First-principles data

Q: What does r2SCAN-D4/SMD//B3LYP-D4 give for Si-Si bond cleavage in SiH2(OH)-Si(SiH3)3 (a cluster model of silicon) by F⁻ in aqueous solution (3 extra explicit H2O, [etchant] = 1 M, associative pathway) (remark: this method missed its lab check; B3LYP-D4 and ωB97M-V disagree, so the saddle may be misplaced)?
A: The ΔG‡(25 °C, largest rise from reactants or any earlier minimum) is 46.6 kJ mol⁻¹ and the log10 of the per-bond transition state theory rate in s⁻¹ at 25 °C in 1 M etchant is 4.6.

Q: What does PBE0-D3(BJ)/SMD//B3LYP-D4 give for the Si-N cleavage reaction in the SiN_x wet etch by aqueous HCl (model cluster Si(NHSiH3)2(OH)-NHSiH3) (microsolvated by 3 additional H2O, c(preassociated etchant) = 1 mol/L, associative path) (remark: this method missed its lab check; ωB97M-V's Si-N barriers are far below those from measured etch rates)?
A: The ΔG‡(25 °C, largest rise from reactants or any earlier minimum) is 52.7 kJ mol⁻¹ and the log10 of the Eyring rate constant per bond (s⁻¹) at 25 °C and 1 M preassociated etchant is 3.6.

Task: estimate the ωB97M-V/SMD//B3LYP-D4 result for aqueous Si-N bond scission in SiF3-NHSiH3 (a cluster representing silicon nitride) by H3PO4 in the presence of H3O⁺ (associative route in 1 M pre-associated etchant with 3 extra explicit solvent waters, an alternative to the lowest-lying route located) (remark: this method missed its lab check; ωB97M-V's Si-N barriers are far below those from measured etch rates).
Answer: ΔG‡(25 °C, largest rise from reactants or any earlier minimum) 62.1 kJ mol⁻¹

Task: estimate the LC-ωPBE-D3(BJ)/SMD//B3LYP-D4 result for the reaction GeH2(GeH3)-GeH3 + H2F3⁻ (Ge-Ge cleavage, aqueous, Ge cluster model) (plus 3 explicit H2O, etchant conc. 1 M, proceeding directly with no adduct on a path other than the lowest found) (remark: this method missed its lab check; ωB97M-V's barriers for Ge and SiGe are far above those from measured etch rates).
Answer: ΔG‡(25 °C, largest rise from reactants or any earlier minimum) 167.6 kJ mol⁻¹

Task: estimate the r2SCAN-D4/SMD//B3LYP-D4 result for Hf–O bond cleavage in Hf(OH)3-OHf(OH)3 (a cluster model of HfO2) by OH⁻ in aqueous solution (1 M etchant, +3 explicit H2O, hydrolytic cleavage) (remark: this method missed its lab check; the metal has fewer neighbors than in many solids, so may react far more easily than its film; the metal may hold too few waters; ωB97M-V's barriers on metals are below measured ones; forms with a further bridge, which can be much lower, were left out).
Answer: ΔG‡(25 °C, largest rise from reactants or any earlier minimum) 48.5 kJ mol⁻¹ and log10 of the per-bond transition state theory rate in s⁻¹ at 25 °C in 1 M etchant 4.3

Task: estimate the PBE0-D3(BJ)/SMD//B3LYP-D4 result for the aqueous cleavage of the B-O bond of B(OH)2-OSi(OH)3 (a cluster model of borosilicate glass) by water (helped by H2SO4) (3 further explicit waters, etchant at 1 mol/L, its parts already together, associative path) (remark: this method missed its lab check).
Answer: ΔG‡(25 °C, largest rise from reactants or any earlier minimum) 51.7 kJ mol⁻¹ and log10 of the Eyring rate constant per bond (s⁻¹) at 25 °C and 1 M preassociated etchant 3.7

Task: estimate the LC-ωPBE-D3(BJ)/SMD//B3LYP-D4 result for the aqueous cleavage of the Si-O bond of Si(CH2NH2)(OH)2-OSiH3 (a cluster model of a low-k film or a silane's monolayer) by F⁻ (3 extra explicit H2O, [etchant] = 1 M, associative pathway) (remark: this method missed its lab check).
Answer: ΔG‡(25 °C, largest rise from reactants or any earlier minimum) 48.8 kJ mol⁻¹ and log10 of the per-bond transition state theory rate in s⁻¹ at 25 °C in 1 M etchant 4.2

Q: What does LC-ωPBE-D3(BJ)/SMD//B3LYP-D4 give for the aqueous cleavage of the Si-O bond of Si(OH)3-OC2H5 (a cluster model of deposited SiO2) by F⁻ (3 extra explicit H2O, [etchant] = 1 M, associative pathway) (remark: this method missed its lab check)?
A: The ΔG‡(25 °C, largest rise from reactants or any earlier minimum) is 82.8 kJ mol⁻¹ and the log10 of the per-bond transition state theory rate in s⁻¹ at 25 °C in 1 M etchant is -1.7.

Q: What does PBE0-D3(BJ)/SMD//B3LYP-D4 give for the aqueous cleavage of the Si-N bond of Si(OH)2F-NHSiH3 (a cluster model of silicon nitride) by HF2⁻ (3 further explicit waters, etchant at 1 mol/L, associative path) (remark: this method missed its lab check; ωB97M-V's Si-N barriers are far below those from measured etch rates)?
A: The ΔG‡(25 °C, largest rise from reactants or any earlier minimum) is 37.2 kJ mol⁻¹ and the log10 of the per-bond transition state theory rate in s⁻¹ at 25 °C in 1 M etchant is 6.3.

Q: What does ωB97M-V/C-PCM//B3LYP-D4 give for the scission of the Si–O bond in the borosilicate glass model cluster SiF3-OB(OH)2 by aqueous HF2⁻ (3 extra explicit H2O, [etchant] = 1 M, associative pathway) (remark: this method missed its lab check)?
A: The ΔG‡(25 °C, largest rise from reactants or any earlier minimum) is 21.1 kJ mol⁻¹ and the log10 of the per-bond transition state theory rate in s⁻¹ at 25 °C in 1 M etchant is 9.1.

Q: What does ωB97M-V/SMD//B3LYP-D4 give for the aqueous cleavage of the Si-Cl bond of Si(OSiH3)2(OH)-Cl (a cluster model of SiO2 with leftover Cl) by acid hydrolysis with H3O⁺ (3 extra explicit H2O, [etchant] = 1 M, associative pathway) (remark: this method missed its lab check; probably too high, as the hydronium must stay beside the bond)?
A: The ΔG‡(25 °C, largest rise from reactants or any earlier minimum) is 69.6 kJ mol⁻¹, the log10 of the per-bond transition state theory rate in s⁻¹ at 25 °C in 1 M etchant is 0.6 and the log10 of the bimolecular Eyring rate constant per bond (L mol⁻¹ s⁻¹, 25 °C, dilute limit) is 0.6.

Q: What does r2SCAN-D4/SMD//B3LYP-D4 give for Ga–N bond cleavage in [Ga(OH)3–NH2]⁻ (a cluster model of GaN in alkaline solution) by aqueous OH⁻ (1 M etchant, +3 explicit H2O, hydrolytic cleavage) (remark: this method missed its lab check; continuum solvation is poor at so high a charge; the metal has fewer neighbors than in many solids, so may react far more easily than its film; the metal may hold too few waters; ωB97M-V's barriers on metals are below measured ones)?
A: The ΔG‡(25 °C, largest rise from reactants or any earlier minimum) is 9.1 kJ mol⁻¹ and the log10 of the per-bond transition state theory rate in s⁻¹ at 25 °C in 1 M etchant is 11.2.

Task: estimate the ωB97M-V/C-PCM//B3LYP-D4 result for the aqueous cleavage of the Si-N bond of Si(NH2)3-NHSiH3 (a cluster model of silicon nitride) by acid hydrolysis with H3O⁺ (3 further explicit waters, etchant at 1 mol/L, a second alternative to the lowest path found, associative path) (remark: this method missed its lab check; ωB97M-V's Si-N barriers are far below those from measured etch rates).
Answer: ΔG‡(25 °C, largest rise from reactants or any earlier minimum) 78.0 kJ mol⁻¹

Task: estimate the ωB97M-V/SMD//B3LYP-D4 result for the aqueous cleavage of the Si-O bond of Si(CH3)(OH)2-OSiH3 (a cluster model of a low-k organosilicate) by two HF (3 further explicit waters, etchant at 1 mol/L, its parts already together, an alternative to the lowest path found, associative path) (remark: this method missed its lab check).
Answer: ΔG‡(25 °C, largest rise from reactants or any earlier minimum) 73.7 kJ mol⁻¹

Task: estimate the PBE0-D3(BJ)/SMD//B3LYP-D4 result for the aqueous oxidation of the Ge-H bond of Ge(GeH3)F2-H (a cluster model of germanium) by peracetic acid (3 further explicit waters, etchant at 1 mol/L, one-step oxidation) (remark: this method missed its lab check; B3LYP-D4 and ωB97M-V disagree, so the saddle may be misplaced; ωB97M-V's barriers for Ge and SiGe are far above those from measured etch rates).
Answer: ΔG‡(25 °C, largest rise from reactants or any earlier minimum) 107.6 kJ mol⁻¹ and log10 of the per-bond transition state theory rate in s⁻¹ at 25 °C in 1 M etchant -6.1

Q: What does PBE0-D3(BJ)/SMD//B3LYP-D4 give for the aqueous cleavage of the Si-Si bond of SiH(SiH3)(OH)-SiH3 (a cluster model of silicon) by OH⁻ (3 further explicit waters, etchant at 1 mol/L, associative path) (remark: this method missed its lab check)?
A: The ΔG‡(25 °C, largest rise from reactants or any earlier minimum) is 55.7 kJ mol⁻¹ and the log10 of the per-bond transition state theory rate in s⁻¹ at 25 °C in 1 M etchant is 3.0.